Calculated properties

With r2SCAN+rVV10 on rescaled PBEsol geometries, we obtain for the solute Al on the (111) surface of Co [Fm-3m] (unreconstructed, with the B step (close-packed, with a triangular microfacet), on the vicinal (332) surface with terraces 11.3 Å wide, one Al per 7.3 Å of step, with Al in place of a top-layer Co atom at the step's foot) a magnetic moment on the Al atom of 0.1 μ_B.